Simulation summary

Task: estimate the r2SCAN+U result for Sr<sub>3</sub>Fe<sub>2</sub>TiO<sub>8</sub> (space group P4/mmm).
Answer: cell volume per atom 13 Å³ per atom

Q: What does vdW-DF3-opt2 give for tetragonal aluminium sulfide?
A: The cell volume per atom is 19 Å³ per atom.

Q: What does r2SCAN give for ReIr<sub>3</sub> (space group P6<sub>3</sub>/mmc)?
A: The cell volume per atom is 14 Å³ per atom.

Task: estimate the r2SCAN+rVV10 result for NiO<sub>2</sub> (nickel dioxide) (space group Pnma).
Answer: cell volume per atom 9 Å³ per atom